1. Au2Cu2SnBi [I4mm]: r2SCAN calculated band gap 0.0 eV